Computed values

transition-state theory on ωB97M-V//r2SCAN+rVV10 gives the reaction GeH2(g) + H* → GeH3* (insertion in a surface bond) at a surface Si atom on Si(110) surface covered with adsorbed hydrogen (1.25 nm² surface cell) (remark: not checked against measurements) a log10 of the number of barrier crossings per second per free site from the gas at 1 Torr, 400 °C of 4.6, a log10 of the number of barrier crossings per second per free site from the gas at 1 Torr, 600 °C of 4.2, a log10 of the number of barrier crossings per second per free site from the gas at 1 Torr, 800 °C of 4.0, a log10 of the number of barrier crossings per second per free site from the gas at 1 Torr, 1000 °C of 3.8, a log10[k(400 °C)/s⁻¹], starting from the adsorbed state of 10.8 and a log10[k(600 °C)/s⁻¹], starting from the adsorbed state of 11.2.

transition-state theory on ωB97M-V//r2SCAN+rVV10 with a CCSD(T) cluster correction gives the reaction SiCl2(g) + Cl* → SiCl3* (insertion in a surface bond) at a surface Si atom on Cl-covered Si(001)-2×1, with one Ge atom just under the site (2.36 nm² surface cell) (remark: not checked against measurements) a log10 of the number of barrier crossings per second per free site from the gas at 1 Torr, 400 °C of -1.3, a log10 of the number of barrier crossings per second per free site from the gas at 1 Torr, 600 °C of -0.7, a log10 of the number of barrier crossings per second per free site from the gas at 1 Torr, 800 °C of -0.2, a log10 of the number of barrier crossings per second per free site from the gas at 1 Torr, 1000 °C of 0.1, a log10[k(400 °C)/s⁻¹], starting from the adsorbed state of 7.5 and a log10[k(600 °C)/s⁻¹], starting from the adsorbed state of 8.4.

transition-state theory on r2SCAN+rVV10 predicts that the reaction O-WF5* + SiH4 → O-WHF4* + SiH3F (ligand swap with a co-reactant; following O-H* + WF6 → O-WF5* + HF; the grafted W is bonded to one O of the surface) on hydroxylated α-cristobalite SiO2(101) with 4.9 single silanols per nm² (1.63 nm² surface cell) (remark: not checked against measurements) has a log10 of the number of barrier crossings per second per free site from the gas at 1 Torr, 100 °C of -9.6, a log10 of the number of barrier crossings per second per free site from the gas at 1 Torr, 200 °C of -7.2, a log10 of the number of barrier crossings per second per free site from the gas at 1 Torr, 300 °C of -5.7, a log10 of the number of barrier crossings per second per free site from the gas at 1 Torr, 400 °C of -4.5, a log10[k(100 °C)/s⁻¹], starting from the adsorbed state of -3.6 and a log10[k(200 °C)/s⁻¹], starting from the adsorbed state of -0.6.

transition-state theory on rev-vdW-DF2//r2SCAN+rVV10 gives the reaction GaCH3(g) + NH2* → NH(GaH(CH3))* (insertion in a surface bond) at a surface Al atom on otherwise H-terminated AlN(0001) (3/4 ML H, with an H-terminated Al neighbour, 1.00 nm² supercell) (remark: not checked against measurements; a higher saddle may lie on the way; the surface rearranged as it relaxed) a log10 of the number of barrier crossings per second per free site from the gas at 1 Torr, 1100 °C of 1.3, a log10 of the number of barrier crossings per second per free site from the gas at 1 Torr, 1350 °C of 1.5 and a log10 of the number of barrier crossings per second per free site from the gas at 1 Torr, 1600 °C of 1.7.

transition-state theory on HSE06-D3(BJ)//r2SCAN+rVV10 predicts that the etch step (*N)SiF3 + H2O(g) → *NH + SiF3(OH)(g) (H2O breaking the last Si-N back bond; once the site has reacted with 2 HF; the site also has a dative bond) on β-Si3N4(0001) with 6.0 NH2 and 6.0 NH per nm² (1.50 nm² cell) (remark: r2SCAN+rVV10 missed its lab check on barriers; the reference surface relaxed to a lower form) has a common logarithm of the reaction frequency per free site in s⁻¹ at 25 °C, gas supplied at 1 Torr of -9.7, a common logarithm of the reaction frequency per free site in s⁻¹ at 250 °C, gas supplied at 1 Torr of -5.0, a common logarithm of the reaction frequency per free site in s⁻¹ at 600 °C, gas supplied at 1 Torr of -2.3, a log10 of the kinetic constant in s⁻¹ for the adsorbed molecule passing over the barrier at 25 °C of -6.9, a log10 of the kinetic constant in s⁻¹ for the adsorbed molecule passing over the barrier at 250 °C of 1.0 and a log10 of the kinetic constant in s⁻¹ for the adsorbed molecule passing over the barrier at 600 °C of 5.3.

transition-state theory on HSE06-D3(BJ)//r2SCAN+rVV10 predicts that the reaction O-MoCl4* + H2O → O-MoCl3(OH)* + HCl (co-reactant's ligand exchange; following O-H* + MoCl5 → O-MoCl4* + HCl; the grafted Mo is bonded to two O of the surface) on hydroxylated monoclinic HfO2(-111), with 2.3 terminal OH and 2.3 bridging OH per nm² (1.31 nm² cell) (remark: r2SCAN+rVV10 missed its lab check on barriers; a higher saddle may lie on the way; the barrier may be largely the molecule's release from another site) has a log10 of the number of barrier crossings per second per free site from the gas at 1 Torr, 400 °C of -3.8, a log10[k(100 °C)/s⁻¹], starting from the adsorbed state of -15.1, a log10[k(200 °C)/s⁻¹], starting from the adsorbed state of -9.1, a log10[k(300 °C)/s⁻¹], starting from the adsorbed state of -5.2 and a log10[k(400 °C)/s⁻¹], starting from the adsorbed state of -2.5.

transition-state theory on RPBE//r2SCAN+rVV10 gives the reaction (O)2AlCl* + H2O → (O)2Al(OH)* + HCl (co-reactant's ligand exchange; following O-H* + AlCl3 → O-AlCl2* + HCl and then O-H* + O-AlCl2* → (O)2AlCl* + HCl; the grafted Al is bonded to two O and one OH of the surface) on α-phase Al2O3(0001) surface after hydroxylation, with an areal density of bridging OH of 15.3 nm⁻² (1.37 nm² surface cell) (remark: r2SCAN+rVV10 missed its lab check on barriers; the products lie above the transition state; the saddle may be that of another motion) a log10 of the number of barrier crossings per second per free site from the gas at 1 Torr, 100 °C of -0.3, a log10 of the number of barrier crossings per second per free site from the gas at 1 Torr, 200 °C of 0.2, a log10 of the number of barrier crossings per second per free site from the gas at 1 Torr, 300 °C of 0.5, a log10 of the number of barrier crossings per second per free site from the gas at 1 Torr, 400 °C of 0.8, a log10[k(100 °C)/s⁻¹], starting from the adsorbed state of 7.2 and a log10[k(200 °C)/s⁻¹], starting from the adsorbed state of 8.3.

transition-state theory on ωB97M-V//r2SCAN+rVV10 with a CCSD(T) cluster correction predicts that the reaction Ge-H* + BCl3 → Ge-BCl2* + HCl (ligand exchange on a hydrogen-ended surface) on Ge(100)-(2×1) with H-Ge-Ge-H surface dimers (1.28 nm² surface cell) (remark: not checked against measurements) has a log10 of the number of barrier crossings per second per free site from the gas at 1 Torr, 100 °C of -15.2, a log10 of the number of barrier crossings per second per free site from the gas at 1 Torr, 200 °C of -11.6, a log10 of the number of barrier crossings per second per free site from the gas at 1 Torr, 300 °C of -9.1, a log10 of the number of barrier crossings per second per free site from the gas at 1 Torr, 400 °C of -7.4, a log10[k(100 °C)/s⁻¹], starting from the adsorbed state of -6.4 and a log10[k(200 °C)/s⁻¹], starting from the adsorbed state of -2.2.

transition-state theory on r2SCAN+rVV10 predicts that the etch step CCl4(g) → CCl2 (on 1 O) + 2 Cl (each on 1 Ti) (CCl4 breaking its C-Cl bond) on clean rutile TiO2(110) surface (1.15 nm² surface cell) (remark: not checked against measurements; sensitive to the slab's thickness; the saddle may be that of another motion) has a common logarithm of the reaction frequency per free site in s⁻¹ at 250 °C, gas supplied at 1 Torr of -2.6, a common logarithm of the reaction frequency per free site in s⁻¹ at 600 °C, gas supplied at 1 Torr of -0.6, a log10 of the kinetic constant in s⁻¹ for the adsorbed molecule passing over the barrier at 25 °C of -6.3, a log10 of the kinetic constant in s⁻¹ for the adsorbed molecule passing over the barrier at 250 °C of 2.0 and a log10 of the kinetic constant in s⁻¹ for the adsorbed molecule passing over the barrier at 600 °C of 6.4.

transition-state theory on ωB97M-V//r2SCAN+rVV10 gives the etch step *TiF + HF(g) → *TiF-F + H (on 1 O) (HF splitting its H-F bond; once the site has reacted with 1 HF) on bare tetragonal SrTiO3(001), TiO2-ended (1.21 nm² cell) (remark: not checked against measurements; a barrierless path may exist; a higher saddle may lie on the way; a lower path may exist; a surface atom is also pulled from its site) a common logarithm of the reaction frequency per free site in s⁻¹ at 250 °C, gas supplied at 1 Torr of -0.2, a common logarithm of the reaction frequency per free site in s⁻¹ at 600 °C, gas supplied at 1 Torr of 0.7, a log10 of the kinetic constant in s⁻¹ for the adsorbed molecule passing over the barrier at 25 °C of -7.1, a log10 of the kinetic constant in s⁻¹ for the adsorbed molecule passing over the barrier at 250 °C of 1.4 and a log10 of the kinetic constant in s⁻¹ for the adsorbed molecule passing over the barrier at 600 °C of 5.9.

transition-state theory on HSE06-D3(BJ)//r2SCAN+rVV10 gives the etch step CH3Cl(g) → CH3 (on 1 O) + Cl (on 2 In) (CH3Cl breaking its C-Cl bond) on clean bixbyite In2O3(111) surface (1.78 nm² surface cell) (remark: not checked against measurements) a decadic logarithm of the barrier-crossing frequency per vacant site in s⁻¹ from the gas at 1 Torr and 250 °C of -7.4, a decadic logarithm of the barrier-crossing frequency per vacant site in s⁻¹ from the gas at 1 Torr and 600 °C of -3.4, a log base 10 of the per-second reaction rate constant of the adsorbed species at 25 °C of -16.6, a log base 10 of the per-second reaction rate constant of the adsorbed species at 250 °C of -4.2 and a log base 10 of the per-second reaction rate constant of the adsorbed species at 600 °C of 2.5.

transition-state theory on rev-vdW-DF2//r2SCAN+rVV10 gives the etch step *Ga + *OH + HCl(g) → *Ga-Cl + H2O(g) (HCl turning OH into H2O) on GaN(0001), with OH on three in four of the top Ga atoms and H2O on the rest (1.05 nm² cell) (remark: not checked against measurements; a higher saddle may lie on the way; other bonds change too; the polar slab has an unscreened field; the products lie above the transition state; the saddle covers only a later part of the step; the saddle may be that of another motion; the surface is metastable, as it has a lower form) a common logarithm of the reaction frequency per free site in s⁻¹ at 250 °C, gas supplied at 1 Torr of 4.8, a common logarithm of the reaction frequency per free site in s⁻¹ at 600 °C, gas supplied at 1 Torr of 3.2, a common logarithm of k in s⁻¹ from the starting state of the path, 25 °C of 10.4, a common logarithm of k in s⁻¹ from the starting state of the path, 250 °C of 11.2 and a common logarithm of k in s⁻¹ from the starting state of the path, 600 °C of 11.7.

transition-state theory on r2SCAN+rVV10 predicts that the reaction Si2H6(g) → Si2H5* + H* (dissociative adsorption) at the two atoms of one dimer (bare Si and bare Si) on clean Si(001)-2×1 with one C atom at the nearest top-layer site of the same type, not bonded to the site (2.36 nm² surface cell) (remark: this method missed its lab check on barriers) has a log10 of the number of barrier crossings per second per free site from the gas at 1 Torr, 400 °C of 4.6, a log10 of the number of barrier crossings per second per free site from the gas at 1 Torr, 600 °C of 4.0, a log10 of the number of barrier crossings per second per free site from the gas at 1 Torr, 800 °C of 3.6, a log10 of the number of barrier crossings per second per free site from the gas at 1 Torr, 1000 °C of 3.4, a log10[k(400 °C)/s⁻¹], starting from the adsorbed state of 11.2 and a log10[k(600 °C)/s⁻¹], starting from the adsorbed state of 11.4.

transition-state theory on RPBE//r2SCAN+rVV10 predicts that the ligand transfer F* + SiCl4 → Cl* + SiFCl3, which hands Cl to the added Al atom (originally bonded to 5 F; already with 1 Cl in place of as many F) on AlF3/α-AlF3(01-12) with one AlF3 unit added (1.92 nm² surface cell) (remark: r2SCAN+rVV10 missed its lab check on barriers; a lower path may exist; the barrier may be largely the molecule's release from another site) has a common logarithm of the reaction frequency per free site in s⁻¹ at 150 °C, gas supplied at 1 Torr of -19.9, a common logarithm of the reaction frequency per free site in s⁻¹ at 250 °C, gas supplied at 1 Torr of -15.8 and a common logarithm of the reaction frequency per free site in s⁻¹ at 350 °C, gas supplied at 1 Torr of -12.9.

transition-state theory on RPBE//r2SCAN+rVV10 predicts that the ligand transfer F* + SiCl4 → Cl* + SiFCl3, which hands Cl to a top La atom (originally bonded to 9 F; already with 2 Cl in place of as many F) on LaF3(0001) surface (1.33 nm² surface cell) (remark: r2SCAN+rVV10 missed its lab check on barriers; a higher saddle may lie on the way; other bonds change too) has a common logarithm of the reaction frequency per free site in s⁻¹ at 150 °C, gas supplied at 1 Torr of -16.5, a common logarithm of the reaction frequency per free site in s⁻¹ at 250 °C, gas supplied at 1 Torr of -13.2 and a common logarithm of the reaction frequency per free site in s⁻¹ at 350 °C, gas supplied at 1 Torr of -10.9.

transition-state theory on ωB97M-V//r2SCAN+rVV10 predicts that the reaction AsH3(g) → AsH2* + H* (dissociative adsorption; AsH2 goes to the In atom and H to the P atom) at the two atoms of one dimer (bare In and bare P) on clean InP(001)-(2×4) with surface heterodimers (2.77 nm² surface cell) (remark: r2SCAN+rVV10 missed its lab check on barriers) has a log10 of the number of barrier crossings per second per free site from the gas at 1 Torr, 400 °C of -1.9, a log10 of the number of barrier crossings per second per free site from the gas at 1 Torr, 550 °C of -1.0, a log10 of the number of barrier crossings per second per free site from the gas at 1 Torr, 700 °C of -0.4, a log10[k(400 °C)/s⁻¹], starting from the adsorbed state of 4.2, a log10[k(550 °C)/s⁻¹], starting from the adsorbed state of 5.6 and a log10[k(700 °C)/s⁻¹], starting from the adsorbed state of 6.6.

transition-state theory on RPBE//r2SCAN+rVV10 gives the reaction SiH3CH3(g) → SiH2CH3* + H* (dissociative adsorption; SiH2CH3 goes to the Sn atom and H to the Ge atom) at neighbouring atoms of two dimers in one row (bare Ge and bare Sn) on clean Ge(001)-2×1 (2.56 nm² cell) (remark: r2SCAN+rVV10 missed its lab check on barriers) a log10 of the number of barrier crossings per second per free site from the gas at 1 Torr, 300 °C of -6.2, a log10 of the number of barrier crossings per second per free site from the gas at 1 Torr, 400 °C of -4.9 and a log10 of the number of barrier crossings per second per free site from the gas at 1 Torr, 500 °C of -4.0.